[DFT-r2SCAN] AgSrSF (space group P4/nmm, No. 129): calculated energy gap = 1.70 eV
[DFT-r2SCAN] RhRuHfGe (space group I-4m2, No. 119): Vzz at the Hf nucleus = -4.06 ×10²¹ V/m², EFG asymmetry parameter η at the Hf site = 0.00, modulus of the hafnium nuclear quadrupole coupling e²Qq/h = 331 MHz, maximum hafnium nuclear quadrupole resonance (NQR) frequency = 70.8 MHz, Vzz at the Ru nucleus = 3.31 ×10²¹ V/m², EFG asymmetry parameter η at the Ru site = 0.00
[DFT-r2SCAN] A-site-ordered perovskite V4Cu3AgO12: EFG asymmetry parameter η at the V site = 0.00, modulus of the vanadium nuclear quadrupole coupling e²Qq/h = 2.52 MHz, maximum vanadium nuclear quadrupole resonance (NQR) frequency = 0.541 MHz, Vzz at the O nucleus = -2.84 ×10²¹ V/m², EFG asymmetry parameter η at the O site = 0.29, modulus of the oxygen nuclear quadrupole coupling e²Qq/h = 1.76 MHz
[DFT-r2SCAN] RhPt2B (space group Pmmn): worst-axis resistivity scaling figure of merit ρ0 × λ = 15.9 ×10⁻¹⁶ Ω m²
[r2SCAN+rVV10] AgGdFr2Cl6 (space group Fm-3m, No. 225): E_hull = 0.0 meV atom⁻¹, D_calc = 4.98 g/cc, DFT+SOC formation energy = -2.192 eV/atom
[r2SCAN+rVV10] Ca4SbBr5 (space group C2/m, No. 12): effective mass of electrons = 0.49 m_e
[r2SCAN shifted to the HSE06 gap] Na2ScInSe4 (space group P2/m): calculated optical absorption onset relative to Eg = 0.33 eV, lowest photon energy with direct absorption coefficient α_dir ≥ 10 μm⁻¹ = 2.70 eV, α at 589 nm (direct transitions only) = 3.4 per μm, theoretical maximum power conversion efficiency of a 0.5 μm thick solar cell from direct absorption = 20.3 %
[DFT-r2SCAN] AlGaAg2O4 (space group I-4, No. 82): r2SCAN Eg w/o SOC = 0.84 eV
[DFT-r2SCAN] Ba3Ir4Sn4 (space group I-43m): average volume per atom = 25.5 A^3/atom
[r2SCAN+U] MnP3O9 (space group Cc, No. 9): C44 = 22.0 GPa, C55 = 41.9 GPa, C66 = 33.8 GPa, C15 = -18.7 GPa, C25 = 0.5 GPa, C35 = -3.5 GPa
[DFT-r2SCAN] CaNbRh2 (space group P4/mmm): plasma frequency = 3.91 eV, r.m.s. Fermi speed = 3.64 ×10⁵ m/s, product of resistivity and mean free path = 13.2 ×10⁻¹⁶ Ω m², minimum plasma frequency = 3.29 eV, largest intraband plasma frequency = 4.19 eV, resistivity–mean free path product along the best axis = 12.3 ×10⁻¹⁶ Ω m²
[DFT-r2SCAN] Zn2Au4AgSi (space group R-3m, No. 166): spectral extent of optical hyperbolicity = 0.00 eV, mean ε2 over 800–2500 nm (interband only, no Drude term) = 51